DFT results

optB88-vdW on rev-vdW-DF2 geometries gives an ordered monolayer of the thiol C11H24OS (R-SH → RS* + ½ H2, R = 11-hydroxyundecyl) on clean NiAl(110) (grafting density 4.33 molecules/nm², 1 per simulation cell) (remark: not checked against measurements; noisy by about 0.05 eV) a bare-surface work function Φ0 of 4.92 eV. rev-vdW-DF2 predicts that an ordered monolayer of the thiol C12H10S (R-SH → RS* + ½ H2, R = biphenyl-4-yl) on bare Ir(111) (5.24 molecules per nm², 2 per cell) (remark: not checked against measurements) has a bare-surface work function Φ0 of 5.78 eV. BEEF-vdW on rev-vdW-DF2 geometries gives an ordered monolayer of the phosphonic acid C6H7O3P (R-PO(OH)2 → RPO3H* + ½ H2, R = phenyl) on clean θ-TaN(0001) (Ta-terminated) (grafting density 4.48 molecules/nm², 2 per simulation cell) (remark: not checked against measurements) a bare-surface work function Φ0 of 5.26 eV. r2SCAN+rVV10 on rev-vdW-DF2 geometries predicts that an ordered monolayer of the phosphonic acid C7H9O3P (R-PO(OH)2 → RPO3H* + ½ H2, R = benzyl) on (111) face of bare aluminum (grafting density 4.15 molecules/nm², 2 per simulation cell) (remark: not checked against measurements) has a bare-surface work function Φ0 of 4.15 eV. optB88-vdW on rev-vdW-DF2 geometries gives an ordered monolayer of the carboxylic acid C8H8O2 (R-COOH → RCOO* + ½ H2, R = benzyl) on (110) face of bare tantalum (grafting density 5.21 molecules/nm², 2 per simulation cell) (remark: not checked against measurements; noisy by about 0.05 eV) a bare-surface work function Φ0 of 4.99 eV.